Calculated properties

According to HSE06 on r²SCAN geometries, an O atom (bonded to 2 In and 2 Zn at 1.87 to 2.30 Å) in amorphous InGaZnO4 (defect-free, quenched sample 8) (remark: such values missed their lab check; a learned potential made the glass) has a C_Q(¹⁷O) of -2.67 MHz.
According to HSE06 on r²SCAN geometries, an O atom (bonded to 4 In at 2.10 to 2.42 Å) in indium zinc oxide (amorphous, 5 In per 1 Zn) (quenched, defect-free, sample ID 1) (remark: such values missed their lab check; a learned potential made the glass) has a C_Q(¹⁷O) of 3.13 MHz.
At the HSE06 on r²SCAN geometries level, an O atom (bonded to 1 In, 1 Ga and 2 Zn; 3.71 Å from the defect) at interstitial H (charge +1; as a hydroxyl; nearest metals Zn at 2.3 Å, Zn at 2.3 Å, Zn at 2.5 Å, In at 2.6 Å and In at 2.7 Å) in amorphous In-Ga-Zn oxide (In:Ga:Zn = 3:1:2) (remark: such values missed their lab check; a learned potential made the glass) shows a C_Q(¹⁷O) of -2.29 MHz.
According to DFT-r2SCAN, an O atom (bonded to 2 In, 1 Ga and 1 Zn; 2.99 Å from the defect) at an O vacancy holding one H (charge +1; as H on metal; the missing O was bonded to 3 In and 1 Ga; nearest metals Ga at 1.8 Å, In at 2.4 Å, In at 2.5 Å, In at 2.5 Å and Ga at 3.6 Å) in amorphous multicomponent oxide with In, Ga and Zn cations in a mole ratio of 2:1:2 (remark: such values missed their lab check; a learned potential made the glass) has a C_Q(¹⁷O) of -3.41 MHz and a ηQ of 0.62.
At the LAK on r²SCAN geometries level, an O atom (bonded to 1 Ga and 2 Zn at 1.81 to 1.99 Å) in gallium zinc oxide (amorphous, 1 Ga per 1 Zn) (quenched, defect-free, sample ID 2) (remark: such values missed their lab check; a learned potential made the glass) shows a C_Q(¹⁷O) of 4.34 MHz.
At the r²SCAN with semicore states level, an O atom (bonded to 3 Ga at 1.86 to 1.91 Å) in indium gallium oxide (amorphous, 1 In per 5 Ga) (quenched, defect-free, sample ID 1) (remark: such values missed their lab check; a learned potential made the glass) shows a C_Q(¹⁷O) of 4.55 MHz.
At the DFT-r2SCAN level, an O atom (bonded to 3 In and 1 Ga; 3.18 Å from the defect) at an O vacancy (charge 0; the missing O was bonded to 3 In and 1 Ga; nearest metals Ga at 1.6 Å, In at 1.9 Å, In at 2.4 Å, In at 2.5 Å and In at 3.7 Å) in indium gallium oxide (amorphous, 3 In per 1 Ga) (remark: such values missed their lab check; a learned potential made the glass; the sign means little, as η is near 1) shows a C_Q(¹⁷O) of 2.69 MHz and a ηQ of 0.95.
At the LAK on r²SCAN geometries level, an O atom (bonded to 3 Ga; 2.40 Å from the defect) at an O vacancy holding two H (charge +2; as one H on metal and a hydroxyl; the missing O was bonded to 4 Ga; nearest metals Ga at 1.8 Å, Ga at 2.0 Å, Ga at 2.2 Å, Ga at 2.2 Å and Ga at 3.3 Å) in amorphous In-Ga oxide (In:Ga = 1:2) (remark: such values missed their lab check; a learned potential made the glass) shows a C_Q(¹⁷O) of 4.71 MHz.